Calculated properties

Q: What does PET-OMat-S (machine-learned potential) give for CoAu2CuIn2 (space group P3m1, no. 156)?
A: The lowest zone-center optical phonon frequency (negative if imaginary) is 47.28 cm⁻¹.